Task: estimate the MACE-MPA-0 (machine-learned potential) result for Cu$_2$CdSnO$_4$ (space group #164).
Answer: shear modulus (VRH average) 25.07 GPa, VRH Young's modulus 69.36 GPa, C11 130.3 GPa, C12 58.37 GPa, C13 83.04 GPa and C33 235.2 GPa

Q: What does PBEsol give for FePtPdNi (space group #47) (+1.2% (100) biaxial strain)?
A: The magnetic moment per atom is 1.16 μ_B/atom.